{"formula": "GeSi3H", "case": "two-dimensional structure, fluorine replacing the outermost hydrogen", "xc": "PBE", "electron affinity [eV]": 6.4}
{"formula": "GeP", "sg": "C2/m", "case": "sheet, 1 layer", "xc": "PBEsol", "electron affinity [eV]": 4.0}